DFT results

Calculations on Ru(cyclo[C(C(CH3)2)CHCHC(CH3)CHCH]) adsorbed on Ru(10-11) with r2SCAN+rVV10//rev-vdW-DF2 (remark: the same calculation in rev-vdW-DF2 missed its lab check) yield a formation energy (against Ru(s), CH4(g) and H2(g)) of 7.50 eV.
With r2SCAN+rVV10//rev-vdW-DF2, we obtain for MoCl on I/Mo(110) at an I precoverage of 6.2 atoms/nm² (in-plane cell area 1.12 nm²) (remark: the same calculation in rev-vdW-DF2 missed its lab check on clean surfaces) a formation energy (against Mo(s), HCl(g) and H2(g)) of -0.15 eV and a change in adsorption energy from the clean surface (positive if weaker) of 0.66 eV.